When cuprite (Cu₂O) (+3% biaxial strain in the (110) plane) is calculated with r2SCAN, the computed Eg^dir is 0.642 eV. When unstrained Cu2O (cuprite, Pn-3m) is measured, the band gap is 2.2 eV.